First-principles data

Task: estimate the DFT-LDA result for MnFe2Si [Fm-3m] (remark: doubtful: the average over energy may be far from the value at the Fermi level itself, and can even change the other way).
Answer: spin polarisation of the electronic states near the Fermi level 77.92 %